Simulation summary

The band of the antisymmetric deformation of CH3 bonded to O (2 modes per cell) at the reacting site after the step O-H* + Hf(MeCp)2Me(OMe) → O-Hf(MeCp)Me(OMe)* + MeCpH on α-cristobalite SiO2(101) surface with 4.9 single silanol groups per nm² (cell area 1.6 nm²) was studied in PBEsol (remark: such values missed their lab check in r2SCAN+rVV10; the product may have lower forms), where its harmonic wavenumber (intensity-weighted mean) equals 1421 cm-1.